Cr3Si-type Ti3Pt, substitutional Ag impurity at the Pt site (AgPt), 1 out of 8 by HSE06 => substitutional energy 3.0 eV
trirutile MgTa2O6, substitutional Zr impurity at the Ta site (ZrTa), 1 out of 8 by r²SCAN (remark: doubtful) => substitutional energy 1.3 eV
Cr5Pt3 in Cmmm, #65, substitutional Al impurity at the Pt site (AlPt) (next to 8 Cr and 4 Pt), 1 out of 12 by PET-OMat-S (machine-learned potential) => substitutional energy 0.0 eV
2H-ZnS, substitutional Hf impurity at the Zn site (HfZn), 1 out of 18 by r²SCAN+D3(BJ) => substitutional energy 1.7 eV
Y2Cu3Zn4Al in P-4m2, Si substituting for Al, 1 in 4 by HSE06 => substitutional energy 0.0 eV
monoclinic Gd2O3 in C2/m, #12, substitutional Lu impurity at the Gd site (LuGd) (site 1 of 3), 1 out of 12 by HSE06 => substitutional energy -0.1 eV
D022 NbPd3, substitutional Cd impurity at the Nb site (CdNb), 1 out of 9 by r²SCAN-L (remark: doubtful: it includes the strain energy of another functional's geometry) => substitutional energy 0.3 eV
M-YTaO4 in C2/c, Ge substituting for Ta, 1 in 4 by LDA (remark: doubtful: it includes the strain energy of another functional's geometry) => substitutional energy 6.6 eV
MgSc4PdCu2 in R-3m, #166, substitutional Ni impurity at the Pd site (NiPd), 1 out of 4 by GGA-PBEsol => substitutional energy 0.8 eV
Pt2B in P6_3/mmc, #194, substitutional Ir impurity at the Pt site (IrPt), 1 out of 16 by LDA (remark: doubtful: it includes the strain energy of another functional's geometry) => substitutional energy 0.2 eV
PbZrO3 in Imma, #74, substitutional Nb impurity at the Zr site (NbZr), 1 out of 6 by vdW-DF-C09 (remark: doubtful: it includes the strain energy of another functional's geometry) => substitutional energy 2.8 eV
Cu2SiSe3 in Imm2, Cl substituting for Se (next to 3 Cu and 1 Si), 1 in 15 by HSE06 => substitutional energy 0.4 eV
Lu2Si2O7 in C2/m, Ta substituting for Lu, 1 in 6 by HSE06 => substitutional energy 5.6 eV
laitakarite (Bi4Se3) in R-3m, #166, substitutional Si impurity at the Bi site (SiBi) (3-fold site), 1 out of 16 by SevenNet-0 (machine-learned potential) (remark: doubtful: it includes the strain energy of another functional's geometry) => substitutional energy 1.5 eV
Nb3Mo3SnGe in R3, #146, substitutional In impurity at the Sn site (InSn), 1 out of 4 by GGA-PBEsol => substitutional energy 0.8 eV
FrKAg2Te2 in P-3m1, #164, substitutional Bi impurity at the Te site (BiTe), 1 out of 8 by BEEF-vdW (remark: doubtful: it includes the strain energy of another functional's geometry) => substitutional energy 1.8 eV